Simulation summary

- MgHgSnPbP4 (I-4): PBEsol+D3(BJ) ΔH_mix relative to MgHgSn2P4 (I-4) and MgHgPb2P4 (I-4) 0.255 meV per atom